Calculated properties

| crystal | symmetry | system | functional | remark | result |
|---|---|---|---|---|---|
| tetragonal Bi2 Sn1 Zn1 | I-42d | - | r²SCAN+rVV10 | - | density of states within about 0.4 eV of the Fermi level 0.103 states/eV per atom |
| rhombohedral B4 Ga1 P5 | R3m | Sn atom occupying a Ga lattice site, 1 in 4 | MVS | - | density of states within about 0.4 eV of the Fermi level 0.125 states/eV per atom |
| tetragonal C1 O4 Ti8 | P-4m2 | neutral Ti vacancy (next to 3 O), 26-atom cell | PBEsol | - | density of states within about 0.4 eV of the Fermi level 0.629 states/eV per atom |
| tetragonal Au1 Pd2 Zn1 | P4/mmm | neutral Au-on-Zn antisite, 32-atom cell | BLYP | - | density of states within about 0.4 eV of the Fermi level 0.277 states/eV per atom |
| tetragonal Pd2 Pt1 Zr1 | P4/mmm | - | SCAN+rVV10 | doubtful: the average over energy may be far from the value at the Fermi level itself, and can even change the other way | density of states within about 0.4 eV of the Fermi level 0.395 states/eV per atom |
| Ca2Pt3Zn | R-3m | neutral Zn vacancy, 24-atom cell | LDA | - | density of states within about 0.4 eV of the Fermi level 0.425 states/eV per atom |
| W5MoIr5Cu | Pm | V substituting for W (site 5 of 5), 1 in 10 | PBEsol | - | density of states within about 0.4 eV of the Fermi level 0.629 states/eV per atom |
| monoclinic B1 Mg1 Pd1 Rh2 | P2/m | Li atom occupying a Pd lattice site, 1 in 6 | HSE06 | - | density of states within about 0.4 eV of the Fermi level 0.523 states/eV per atom |
| TiNbCo4Al2 | P-4m2 | neutral Nb vacancy, 32-atom cell | TM | - | density of states within about 0.4 eV of the Fermi level 0.759 states/eV per atom |
| monoclinic Fe8 Mg1 Ta3 | Cm | neutral O at an interstitial site, 36-atom cell | N12 | - | density of states within about 0.4 eV of the Fermi level 1.073 states/eV per atom; spin polarisation near the Fermi level -11.58 %; net spin moment of the cell 34.22 μB; largest spin moment on one atom 1.763 μB |
| orthorhombic Ag2 Ge1 Hg1 S2 Te2 | Fmm2 | Sb atom occupying a Te lattice site, 1 in 8 | WC | - | density of states within about 0.4 eV of the Fermi level 0.158 states/eV per atom |
| trigonal As2 Bi2 Hf3 Zr1 | P3m1 | Pb atom occupying an As lattice site (next to 6 Hf), 1 in 8 | r²SCAN+SOC | - | density of states within about 0.4 eV of the Fermi level 0.352 states/eV per atom |
| orthorhombic Ga4 La2 Sc1 Zn3 | C222 | Ag atom occupying a Zn lattice site (4-fold site), 1 in 9 | r²SCAN+SOC | - | density of states within about 0.4 eV of the Fermi level 0.414 states/eV per atom |
| orthorhombic Ag5 Cd1 Sr6 Y3 | Pmc2_1 | middle pair | r²SCAN+D3(BJ)-ATM | - | density of states within about 0.4 eV of the Fermi level 0.864 states/eV per atom |
| trigonal Au2 Zn3 | P-3m1 | Pd atom occupying an Au lattice site, 1 in 18 | r2SCAN | - | density of states within about 0.4 eV of the Fermi level 0.329 states/eV per atom |
| triclinic Ba5 Bi2 P1 | P-1 | Pb atom occupying a Bi lattice site, 1 in 8 | PBEsol | - | density of states within about 0.4 eV of the Fermi level 0.580 states/eV per atom |
| triclinic Ag9 La1 Zn3 | P-1 | Mg atom occupying an Ag lattice site (10-fold site), 1 in 18 | HSE06 | - | density of states within about 0.4 eV of the Fermi level 0.351 states/eV per atom |
| orthorhombic Al12 Rh1 Ru1 | Amm2 | neutral Rh-on-Ru antisite, 56-atom cell | r²SCAN+SOC | - | density of states within about 0.4 eV of the Fermi level 0.303 states/eV per atom |
| ScBiS2 | C2/c | - | LDA | - | density of states within about 0.4 eV of the Fermi level 0.151 states/eV per atom |
| orthorhombic Au3 Pt1 | Pmmm | - | r2SCAN | - | density of states within about 0.4 eV of the Fermi level 0.385 states/eV per atom |
| orthorhombic B8 Co3 Fe5 | Pmm2 | C atom occupying a B lattice site (site 6 of 8), 12.5% C | BEEF-vdW | - | density of states within about 0.4 eV of the Fermi level 0.658 states/eV per atom; spin polarisation near the Fermi level -25.17 %; net spin moment of the cell 3.706 μB; largest spin moment on one atom 1.233 μB |
| trigonal Nb2 S5 Te3 W2 | P3m1 | - | MS-PBEl | - | density of states within about 0.4 eV of the Fermi level 0.478 states/eV per atom |
| monoclinic Ge3 Ru8 Si1 | Pm | - | r2SCAN | - | density of states within about 0.4 eV of the Fermi level 0.801 states/eV per atom; energy of mixing from Ru2Si and Ru2Ge in the Pnma structure 3.817 meV/atom |
| MgLaRu2Ge2 | P4mm | Ag substituting for Ru, 1 in 8 | PBEsol | - | density of states within about 0.4 eV of the Fermi level 0.512 states/eV per atom |
| trigonal Au1 Bi2 Zr6 | P31m | Sc atom occupying a Zr lattice site (11-fold site), 1 in 18 | r2SCAN | - | density of states within about 0.4 eV of the Fermi level 0.681 states/eV per atom |
| In3GaS4Te2 | Cm | Cl substituting for S (site 4 of 4), 1 in 12 | r²SCAN+SOC | - | density of states within about 0.4 eV of the Fermi level 0.101 states/eV per atom |
| TaTi2Sn2Se10 | P3m1 | - | r²SCAN+D3(BJ)+SOC | - | density of states within about 0.4 eV of the Fermi level 0.295 states/eV per atom |
| rhombohedral Pt3 Sn4 | R-3m | neutral Sn vacancy (6-fold site), 28-atom cell | PBEsol | - | density of states within about 0.4 eV of the Fermi level 0.364 states/eV per atom |
| tetragonal Hf1 La1 Rh2 | P4/mmm | neutral La-on-Hf antisite, 32-atom cell | r2SCAN | - | density of states within about 0.4 eV of the Fermi level 0.726 states/eV per atom |
| tetragonal La2 N2 Zn1 | I4/mmm | - | BEEF-vdW | - | density of states within about 0.4 eV of the Fermi level 0.359 states/eV per atom |
| hexagonal Au2 Sb1 | P6_3/mmc | Sn atom occupying a Sb lattice site, 1 in 8 | PBEsol | - | density of states within about 0.4 eV of the Fermi level 0.367 states/eV per atom |
| CoPt2Al4 | R-3m | neutral Pt vacancy, 28-atom cell | HSE06 | - | density of states within about 0.4 eV of the Fermi level 0.170 states/eV per atom |